First-principles data

Q: What does r²SCAN+rVV10 give for w-ZnO:Be with Be at 4.17% of cation sites (σ = 0, Zn46Be2O48 SQS (one configuration), homogeneous P reversal, wurtzite → h-BN-like → inverted wurtzite) (remark: not checked against measurements)?
A: The polarization reversal barrier is 128.1 meV per formula unit, the reaction energy of polarization switching, E_final − E_initial, without dopant rearrangement is 0.0 meV per formula unit and the P_sp (half the switching charge along c) is 86.9 μC cm⁻².

Q: What does r²SCAN+rVV10 give for polar orthorhombic (Pca21) ZrO2 with Ge on 6.25% of the cation sites ((001) film at +2% biaxial strain, one quasi-random Zr30Ge2O64 cell, uniform polarization reversal with oxygen crossing the cation planes, through Pbcm) (remark: not checked against measurements)?
A: The polarization reversal barrier is 186.6 meV per formula unit, the reaction energy of polarization switching, E_final − E_initial, without dopant rearrangement is 0.2 meV per formula unit and the P_sp (half the switching charge along c) is 80.9 μC cm⁻².

Q: What does HSE06 on r²SCAN+rVV10 geometries give for polar o-Hf0.5Zr0.5O2 co-doped with cation-site Ga (3.12%) and anion-site F (1.56%) (fully relaxed, one Zr16Hf15GaO63F SQS, uniform shift-across (SA) switching path through Pbcm, O passing through the cation planes) (remark: not checked against measurements)?
A: The polarization reversal barrier is 171.1 meV per formula unit.

Task: estimate the HSE06 on r²SCAN+rVV10 geometries result for polar o-ZrO2 co-doped with cation-site Y (3.12%) and anion-site F (1.56%) (zero stress, single Zr31YO63F SQS, lowest-energy unconstrained switching path found, 32 f.u. reversed) (remark: not checked against measurements; its saddle is one of uniform reversal).
Answer: polarization reversal barrier 39.4 meV per formula unit

Q: What does DFT-PBEsol give for w-GaN:Lu with Lu at 16.7% of cation sites (0% biaxially strained (0001) film, disorder represented by a single Ga40Lu8N48 SQS, concerted polarization flip through the flat-layered hexagonal structure) (remark: not checked against measurements)?
A: The polarization reversal barrier is 431.3 meV per formula unit, the reaction energy of polarization switching, E_final − E_initial, without dopant rearrangement is 1.3 meV per formula unit and the P_sp (half the switching charge along c) is 123.2 μC cm⁻².

Task: estimate the DFT (LDA) result for wurtzite Al0.67Sc0.33N with La on 8.33% of the cation sites ((0001) film at -1% biaxial strain, one quasi-random Al28Sc16La4N48 cell, lowest unconstrained path found for polarization reversal in 48 formula units) (remark: not checked against measurements).
Answer: polarization reversal barrier 62.9 meV per formula unit

Q: What does r²SCAN+rVV10 give for yttrium-doped ZrO2 in the polar Pca2_1 phase, Y on 6.25% of cation sites with compensating V_O on 1.56% of O sites ((111) film under +2% biaxial strain, one quasirandom Zr30Y2O63 supercell, lowest of the unconstrained polarization-reversal paths found, 32 f.u. reversed) (remark: not checked against measurements)?
A: The polarization reversal barrier is 11.6 meV per formula unit.

Q: What does r²SCAN+rVV10 give for w-AlN:Sc with Sc at 8.33% of cation sites ((0001) film under -2% biaxial strain, one quasirandom Al44Sc4N48 supercell, lowest of the unconstrained polarization-reversal paths found, 48 f.u. reversed) (remark: not checked against measurements)?
A: The polarization reversal barrier is 87.1 meV per formula unit.

Task: estimate the DFT (LDA) result for gallium-doped Hf0.5Zr0.5O2 in the polar Pca2_1 phase, Ga on 6.25% of cation sites with compensating V_O on 1.56% of O sites ((001)-oriented film at 0% epitaxial strain, biaxial, one Hf15Zr15Ga2O63 special quasirandom structure, uniform switching through the t-phase) (remark: not checked against measurements).
Answer: polarization reversal barrier 45.3 meV per formula unit, reaction energy of polarization switching, E_final − E_initial, without dopant rearrangement 36.8 meV per formula unit and P_sp (half the switching charge along c) 48.1 μC cm⁻²

Q: What does DFT-PBEsol give for w-ZnO:Mg with Mg at 50% of cation sites ((0001) film under +1% biaxial strain, one quasirandom Zn24Mg24O48 supercell, lowest of the unconstrained polarization-reversal paths found, 48 f.u. reversed) (remark: not checked against measurements)?
A: The polarization reversal barrier is 48.6 meV per formula unit.

Q: What does DFT-r2SCAN give for wurtzite GaN with Mg on 12.5% of the cation sites and Si on 12.5% of the cation sites (stress-free, one quasi-random Ga36Mg6Si6N48 cell, lowest unconstrained path found for polarization reversal in 48 formula units) (remark: not checked against measurements)?
A: The polarization reversal barrier is 92.1 meV per formula unit.

Task: estimate the DFT (LDA) result for Ti-alloyed polar Pca2₁ ZrO2 with Ti on 6.25% of cation sites (biaxially strained (-1%) (001) film, single Zr30Ti2O64 SQS, coherent polarization reversal, O-crossing path through Pbcm (cation planes traversed)) (remark: not checked against measurements).
Answer: polarization reversal barrier 115.3 meV per formula unit, reaction energy of polarization switching, E_final − E_initial, without dopant rearrangement 0.2 meV per formula unit and P_sp (half the switching charge along c) 65.8 μC cm⁻²

Q: What does HSE06 on r²SCAN+rVV10 geometries give for (Zn, Ti)-codoped w-GaN with Zn on 16.7% and Ti on 16.7% of cation sites (σ = 0, Ga32Zn8Ti8N48 SQS (one configuration), homogeneous P reversal, wurtzite → h-BN-like → inverted wurtzite) (remark: not checked against measurements)?
A: The polarization reversal barrier is 312.6 meV per formula unit.

Task: estimate the DFT (LDA) result for polar orthorhombic (Pca21) HfO2 with Dy on 12.5% of the cation sites and compensating vacancies on 3.12% of the O sites (stress-free, one quasi-random Hf28Dy4O62 cell, uniform polarization reversal with oxygen crossing the cation planes, through Pbcm) (remark: not checked against measurements).
Answer: polarization reversal barrier 176.4 meV per formula unit, reaction energy of polarization switching, E_final − E_initial, without dopant rearrangement 21.8 meV per formula unit and P_sp (half the switching charge along c) 70.5 μC cm⁻²

Task: estimate the DFT-r2SCAN result for Ge-doped wurtzite Al0.75Sc0.25N with Ge on 12.5% of cation sites and charge-compensating vacancies on 4.17% of cation sites (zero stress, single Al28Sc12Ge6N48 SQS, lowest-energy unconstrained switching path found, 48 f.u. reversed) (remark: not checked against measurements).
Answer: polarization reversal barrier 60.1 meV per formula unit

Task: estimate the DFT-r2SCAN result for w-AlN:In with In at 16.7% of cation sites (zero stress, single Al40In8N48 SQS, lowest-energy unconstrained switching path found, 48 f.u. reversed) (remark: not checked against measurements).
Answer: polarization reversal barrier 89.9 meV per formula unit

Q: What does HSE06 on r²SCAN+rVV10 geometries give for polar orthorhombic (Pca21) Hf0.75Zr0.25O2 (zero stress, single Hf24Zr8O64 SQS, lowest-energy unconstrained switching path found, 32 f.u. reversed) (remark: not checked against measurements)?
A: The polarization reversal barrier is 69.5 meV per formula unit.

Task: estimate the DFT (LDA) result for (Ca, Ta)-codoped w-GaN with Ca on 25% and Ta on 12.5% of cation sites (σ = 0, Ga30Ca12Ta6N48 SQS (one configuration), homogeneous P reversal, wurtzite → h-BN-like → inverted wurtzite) (remark: not checked against measurements).
Answer: polarization reversal barrier 187.3 meV per formula unit, reaction energy of polarization switching, E_final − E_initial, without dopant rearrangement 11.2 meV per formula unit and P_sp (half the switching charge along c) 119.0 μC cm⁻²

Q: What does DFT-PBEsol give for polar orthorhombic (Pca21) ZrO2 with Cd on 3.12% of the cation sites and compensating vacancies on 1.56% of the O sites (stress-free, one quasi-random Zr31CdO63 cell, uniform polarization reversal with the polar and spacer layers swapping roles) (remark: not checked against measurements)?
A: The polarization reversal barrier is 41.5 meV per formula unit, the reaction energy of polarization switching, E_final − E_initial, without dopant rearrangement is 16.5 meV per formula unit and the P_sp (half the switching charge along c) is 50.7 μC cm⁻².

Q: What does HSE06 on r²SCAN+rVV10 geometries give for wurtzite AlN with Ca on 16.7% of the cation sites and V on 8.33% of the cation sites (stress-free, one quasi-random Al36Ca8V4N48 cell, lowest unconstrained path found for polarization reversal in 48 formula units) (remark: not checked against measurements)?
A: The polarization reversal barrier is 71.7 meV per formula unit.

Task: estimate the DFT (LDA) result for polar o-Hf0.5Zr0.5O2 co-doped on the cation sublattice with Gd (3.12%) and Ta (3.12%) (fully relaxed, one Hf15Zr15GdTaO64 SQS, uniform shift-across (SA) switching path through Pbcm, O passing through the cation planes) (remark: not checked against measurements).
Answer: polarization reversal barrier 144.1 meV per formula unit, reaction energy of polarization switching, E_final − E_initial, without dopant rearrangement 0.5 meV per formula unit and P_sp (half the switching charge along c) 66.7 μC cm⁻²

Q: What does DFT-r2SCAN give for polar o-HfO2 co-doped with cation-site Sc (12.5%) and anion-site F (6.25%) (fully relaxed at zero stress, one Hf28Sc4O60F4 special quasirandom structure, uniform switching path that exchanges the polar and spacer layers) (remark: not checked against measurements; another path to the same state is lower)?
A: The polarization reversal barrier is 89.4 meV per formula unit.

Q: What does DFT-PBEsol give for w-ZnO:Mg with Mg at 33.3% of cation sites ((0001) film under +3% biaxial strain, one quasirandom Zn32Mg16O48 supercell, lowest of the unconstrained polarization-reversal paths found, 48 f.u. reversed) (remark: not checked against measurements)?
A: The polarization reversal barrier is 42.4 meV per formula unit.

Q: What does DFT-r2SCAN give for wurtzite AlN in which Zn replaces 8.33% of the cations and O replaces 8.33% of the anions (zero stress, single Al44Zn4N44O4 SQS, lowest-energy unconstrained switching path found, 48 f.u. reversed) (remark: not checked against measurements)?
A: The polarization reversal barrier is 85.8 meV per formula unit.

Q: What does DFT-r2SCAN give for Y-doped wurtzite Zn0.67Mg0.33O with Y on 4.17% of cation sites and charge-compensating vacancies on 2.08% of cation sites (σ = 0, Zn29Mg16Y2O48 SQS (one configuration), homogeneous P reversal, wurtzite → h-BN-like → inverted wurtzite) (remark: not checked against measurements)?
A: The polarization reversal barrier is 36.2 meV per formula unit and the reaction energy of polarization switching, E_final − E_initial, without dopant rearrangement is 0.8 meV per formula unit.

Q: What does HSE06 on r²SCAN+rVV10 geometries give for vacancy-compensated Mg-doped wurtzite Al0.67Sc0.33N (Mg on 6.25% of cation sites, vacancies on 2.08% of N sites) (zero stress, single Al29Sc16Mg3N47 SQS, lowest-energy unconstrained switching path found, 48 f.u. reversed) (remark: not checked against measurements)?
A: The polarization reversal barrier is 59.3 meV per formula unit.

Q: What does r²SCAN+rVV10 give for w-GaN:In with In at 33.3% of cation sites (-1% biaxially strained (0001) film, disorder represented by a single Ga32In16N48 SQS, concerted polarization flip through the flat-layered hexagonal structure) (remark: not checked against measurements)?
A: The polarization reversal barrier is 568.7 meV per formula unit, the reaction energy of polarization switching, E_final − E_initial, without dopant rearrangement is 0.2 meV per formula unit and the P_sp (half the switching charge along c) is 128.2 μC cm⁻².

Task: estimate the DFT-r2SCAN result for GaN (wurtzite, P6_3mc) ((0001) film, in-plane biaxial strain -2%, best (lowest) unconstrained path found for reversing P in 48 f.u.) (remark: not checked against measurements).
Answer: polarization reversal barrier 133.8 meV per formula unit

Q: What does DFT (LDA) give for Si-doped wurtzite Al0.67Sc0.33N with Si on 12.5% of cation sites and charge-compensating vacancies on 4.17% of cation sites (σ = 0, Al24Sc16Si6N48 SQS (one configuration), homogeneous P reversal, wurtzite → h-BN-like → inverted wurtzite) (remark: not checked against measurements)?
A: The polarization reversal barrier is 79.1 meV per formula unit, the reaction energy of polarization switching, E_final − E_initial, without dopant rearrangement is -4.0 meV per formula unit and the P_sp (half the switching charge along c) is 108.6 μC cm⁻².

Task: estimate the HSE06 on r²SCAN+rVV10 geometries result for w-Al0.67Sc0.33N:Ga with Ga at 25% of cation sites (zero stress, single Al20Sc16Ga12N48 SQS, lowest-energy unconstrained switching path found, 48 f.u. reversed) (remark: not checked against measurements).
Answer: polarization reversal barrier 66.8 meV per formula unit

Task: estimate the DFT-PBEsol result for (Ca, Hf)-codoped w-GaN with Ca on 25% and Hf on 25% of cation sites (zero stress, single Ga24Ca12Hf12N48 SQS, lowest-energy unconstrained switching path found, 48 f.u. reversed) (remark: not checked against measurements).
Answer: polarization reversal barrier 41.0 meV per formula unit

Q: What does DFT-PBEsol give for w-Ga0.75Sc0.25N:Lu with Lu at 4.17% of cation sites (σ = 0, Ga34Sc12Lu2N48 SQS (one configuration), homogeneous P reversal, wurtzite → h-BN-like → inverted wurtzite) (remark: not checked against measurements)?
A: The polarization reversal barrier is 219.9 meV per formula unit, the reaction energy of polarization switching, E_final − E_initial, without dopant rearrangement is 3.1 meV per formula unit and the P_sp (half the switching charge along c) is 118.4 μC cm⁻².